* covellite copper monosulfide: HSE06+D3 (remark: the same as without the splitting, since it is a metal in HSE06+D3) highest Γ phonon frequency (with NAC) 531 cm-1